Calculated properties

Within rev-vdW-DF2, CHCHCHCHC* → CHCHCHC* + CH* on Pt(111) is found to have a C-C distance in the transition state (breaking bond) of 1.96 Å, a magnitude of the transition state's imaginary frequency (rigid slab) of 396 cm-1, a net Bader charge on the adsorbate in the transition state of -0.30 e and a zero-point correction to the forward barrier of -0.08 eV.

gaseous Fe(CO)4(OH2) (name: aquatetracarbonyliron) was studied in binary-encounter-Bethe (BEB) theory on G0W0 levels//ωB97X-D3(BJ) (remark: not checked against measurements), where its total electron-impact ionization cross section at 8 eV equals 0.0816 Å², its total electron-impact ionization cross section at 10 eV equals 0.605 Å², its total electron-impact ionization cross section at 12 eV equals 1.20 Å², its total electron-impact ionization cross section at 15 eV equals 2.05 Å², its total electron-impact ionization cross section at 20 eV equals 5.20 Å² and its total electron-impact ionization cross section at 30 eV equals 10.9 Å².

Within DFT-r2SCAN, a Ga atom (bonded to 4 O; to 5 O without the defect; 2.95 Å from the defect) at an O vacancy (charge 0; the missing O was bonded to 2 Ga; nearest metals Ga at 1.7 Å, Ga at 1.7 Å, Zn at 2.7 Å, Ga at 2.9 Å and Zn at 3.1 Å) in amorphous oxide with a metal composition of In:Ga:Zn = 1:4:1 (remark: such values missed their lab check; a learned potential made the glass) is found to have a quadrupole coupling C_Q of ⁷¹Ga of -29.4 MHz and a field-gradient asymmetry η of 0.88.

rock-salt ZnS doped with 41.7 at.% Mg (cation basis) (fully relaxed, single Zn28Mg20S48 SQS) was studied in HSE06 on r2SCAN+rVV10 geometries (remark: this method missed its lab check), where its calculated band gap (counting any defect levels) equals 1.69 eV.